[r2SCAN] rhombohedral Na3Au3Sb2 in R-3m, #166: total magnetic moment per atom = 0.00 μB/atom